DFT results

crystal	symmetry	theory	reflectance trough wavelength [nm]	reflectivity at the dip [%]
Ca₄C₃S	P1	r2SCAN	610	22
La2Pd4AuZn3	P-4m2	r2SCAN	550	47
SrRu₂GeP	I4mm	r2SCAN	650	39
La₂Cu₃ZnGe₄	P4̄m2	r2SCAN	740	47
LaNiIn₄	Pmma	r2SCAN	460	57
BaAuZn2Sn	I4mm	r2SCAN	480	54
MgIr2Zn6	R-3m	r2SCAN	500	39
PuBrCl	P3m1	r2SCAN+rVV10	410	8
Ca2RhSi3	Fmmm	r2SCAN	450	37
BaGaSi	P6̄m2	r2SCAN	700	33
ordered CoPdAs₀.₅P₀.₅	P4mm	r2SCAN	460	42
La₂NiGa₆	Fm3̄m	r2SCAN	600	57
Ba₃Ag₂Al₄	C2/m	r2SCAN	540	45
Mg₂PdPt₅	Pbam	r2SCAN	620	63
Sc₃Pt₂	R3̄	r2SCAN	410	35
K₃Pb₂CeSe₆	C2/m	r2SCAN+rVV10	570	15
YAg2Zn4	I4/mmm	r2SCAN	470	53
LaYbZn2	Fm-3m	r2SCAN	670	53
V₆WMo₂	Fmmm	r2SCAN	410	53
Hf₂NiPt₅	Pbam	r2SCAN	520	55
Ca2La4Sb3O2	I4/mmm	r2SCAN+rVV10	650	21
PbAm₂O₂	I4/mmm	r2SCAN	400	14
LaPd₄Sn₁₂	Im3̄	r2SCAN	740	63
Zr2Cu2GeSiAs2	P-4m2	r2SCAN	400	44